Calculated properties

Calculations on the neutral point defect V_Zr (site 1 of 3) in Cu3 Zr5 (#123) (supercell size: 32 atoms) with optPBE-vdW yield a DOS near EF (about ±0.4 eV) of 0.880 states/eV per atom.
Calculations on Ag1 Ba2 Cu1 (#2) with HSE yield a DOS near EF (about ±0.4 eV) of 0.614 states/eV per atom.
Calculations on the point defect Hf_Ta (site 4 of 4) in C3 Cr2 Ta4 (#156) (1-in-16 replacement) with GAM yield a DOS near EF (about ±0.4 eV) of 0.462 states/eV per atom.
Calculations on Ga substituting for Zn in Ta2MoZn (P4/mmm) (1 in 8) with GGA-PBEsol yield a DOS near EF (about ±0.4 eV) of 0.481 states/eV per atom.
Calculations on the point defect Ge_Ni in Ba2 Bi1 Ni1 O6 (#225) (1-in-4 replacement) with OFR2 yield a DOS near EF (about ±0.4 eV) of 0.294 states/eV per atom.
Calculations on Al1 Co3 Si5 (#2) with vdW-DF3-opt1 yield a DOS near EF (about ±0.4 eV) of 0.475 states/eV per atom.
With HSE12s, we obtain for the neutral point defect V_Y (site 4 of 4) in Bi1 C4 Y8 (#12) (supercell size: 26 atoms) a DOS near EF (about ±0.4 eV) of 0.489 states/eV per atom.
Calculations on Ca6 Cu2 Ni1 Rh1 (#6) with GGA-PBEsol yield a DOS near EF (about ±0.4 eV) of 0.484 states/eV per atom and an E_mix (ref. Ca3RhCu and Ca3NiCu, both P21/m) of 1.691 meV per atom.
Calculations on the point defect O_N (6-fold site) in N1 Sr1 (#12) (1-in-16 replacement) with HSE yield a DOS near EF (about ±0.4 eV) of 0.347 states/eV per atom.
With r²SCAN-L, we obtain for Pt2 Si2 Zr1 (#129) a DOS near EF (about ±0.4 eV) of 0.411 states/eV per atom.
With GGA-PBEsol, we obtain for N substituting for B (5-fold site) in Sr3Rh8B6 (Fmmm) (1 in 12) a DOS near EF (about ±0.4 eV) of 0.271 states/eV per atom.
With GGA-PBEsol, we obtain for Al1 Sn3 Sr2 Zn4 (#115) a DOS near EF (about ±0.4 eV) of 0.240 states/eV per atom.
Calculations on the point defect Si_Ga (9-fold site) in Ga4 La1 Pt6 (#187) (1-in-12 replacement) with GGA-PBEsol yield a DOS near EF (about ±0.4 eV) of 0.412 states/eV per atom.
Calculations on Ag substituting for Li in LiBa2RuO6 (Fm-3m) (1 in 4) with GGA-PBEsol yield a DOS near EF (about ±0.4 eV) of 0.567 states/eV per atom, a spin polarisation of the electronic states near the Fermi level of 13.74 %, a total magnetic moment per cell of 1.871 Bohr magnetons and a maximum spin magnetic moment on a single atom of 0.405 Bohr magnetons.
With GGA-PBEsol, we obtain for the point defect Hf_Mo in Mo1 P1 (#156) (1-in-18 replacement) a DOS near EF (about ±0.4 eV) of 0.420 states/eV per atom.
With AM05, we obtain for HfFeGa5 (P4/mmm) a DOS near EF (about ±0.4 eV) of 0.397 states/eV per atom.